DFT results

DFT-r2SCAN gives ordered Hf$_{0.25}$Zr$_{0.75}$ [P6$_{3}$/mmc] a crystal density of 8.10 g/cc, a crystal binding energy relative to isolated atoms of 5.80 eV per atom and a DOS at the Fermi level of 1.251 per eV per atom.
DFT-r2SCAN predicts that Li2S [Pnma] has a crystal density of 1.77 g/cc, an energy relative to competing phases of 60 meV/atom and a crystal binding energy relative to isolated atoms of 3.49 eV per atom. Experiment gives Li2S (Fm-3m) a density of 1.64 g/cm³ and a cohesive energy of 3.59 eV per atom (heats of formation).
DFT-HSE06 gives BiCaO$_{2}$I [Cmcm] a magnetic moment per atom of 0.00 μB/atom.
r²SCAN+rVV10 gives MoHg$_{3}$O$_{2}$F$_{4}$ [C2] (no spin) a V/N of 16.8 Å^3/atom.
r²SCAN+rVV10 gives MgCu$_{2}$GeSe$_{4}$ [Pc] a V/N of 22.4 Å^3/atom.
an optimally tuned hybrid (PBE-based) predicts that TlGeBrF$_{2}$ [P2$_{1}$/m] has a tuned fraction of short-range exact exchange of 37.3 % and a spread Ω of the Wannier function used in the optimal tuning of 1.99 Å².
DFT-r2SCAN predicts that MnTiAs [Pnma] has a current polarization (j_↑ − j_↓)/(j_↑ + j_↓) of -40 %, a minimum plasma frequency over all directions of 1.68 eV, a maximum plasma frequency over all directions of 1.95 eV, a ρλ of 41.8 10⁻¹⁶ Ω m², a resistivity × electron MFP, best axis of 36.2 10⁻¹⁶ Ω m² and a product of bulk resistivity and mean free path along the least favourable axis of 51.0 10⁻¹⁶ Ω m².
DFT-r2SCAN predicts that In$_{8}$RhY$_{2}$ [P4/mmm] has a V/N of 23.4 Å^3/atom.
DFT-r2SCAN gives tetragonal LaPdO2 [No. 123] a V/N of 14.3 Å^3/atom.
phonons alone in r²SCAN, at 300 K gives Sn$_{3}$PtBa [I4mm] a r2SCAN electron mean free path at room temperature of 10.9 nm.
r²SCAN+rVV10 gives Bi3O2S2I [I4mm] a magnetic moment per atom of 0.00 μB/atom.
the Wannier-Mott model (on r²SCAN's masses and permittivity) predicts that NaInSe2 [R-3m] has an exciton Bohr radius (Wannier-Mott model) of 13.5 angstrom and an exciton binding energy in the hydrogenic Wannier model of 0.083 eV.
r²SCAN+rVV10 gives ScCs$_{3}$Ge$_{3}$Cl$_{12}$ [R3m] a maximum thickness-extensional electromechanical coupling k_t² of 19.0 %, a highest longitudinal piezoelectric charge constant of 27.6 pC/N, a piezoelectric coefficient e$_{33}$ along the direction of its maximum of 0.86 C/m2, a largest transverse piezoelectric stress coefficient e$_{31}$,f of a film clamped in plane of 0.37 C/m2, a largest g$_{33}$ over all crystal orientations of 215.8 mV m/N and a maximum piezoelectric energy-harvesting FOM (e$_{31}$,f)²/(ε_0ε_r) of 1.2 GPa.
evGW0 from r²SCAN gives sodium antimonite [C2/c] a minimum direct band gap (evGW0) of 3.31 eV.
r²SCAN+rVV10 predicts that Lu$_{2}$CaTe$_{4}$ [P2/m] has a crystal density of 6.49 g/cc, an energy relative to competing phases of 13 meV/atom and a crystal binding energy relative to isolated atoms of 4.70 eV per atom. In experiments on Lu2CaTe4 (rhombohedral), the density is 6.42 g/cm³.
DFT-r2SCAN predicts that ordered Ga$_{0.5}$Al$_{1.5}$O$_{3}$ [Pna2$_{1}$] has a static k value of 11.2.